crystal & space group & system & functional & result \\
\hline
BaN3Cl & P2_1/m, no. 11 & - & r2SCAN meta-GGA & ΔEf -1.08 eV atom⁻¹ \\
Sr2ZnHg3Al4 & Amm2 & - & GGA-PBEsol & ΔEf -0.37 eV atom⁻¹ \\
B3PAsSb & P3m1, no. 156 & at 8 GPa & GW (G₀W₀@PBEsol) & calculated minimum direct energy gap 2.367 eV \\
Fe2Co3Sn & P-3m1, no. 164 & - & GGA-PBEsol & near-Fermi-level density of states (DOS, window half-width ≈ 0.2 eV) 1.147 states/eV per atom; spin polarisation in the vicinity of the Fermi level -68.33 %; GH 69.47 GPa; polycrystalline Young's modulus (Hill) 184.9 GPa; C11 310.7 GPa; C12 135.4 GPa \\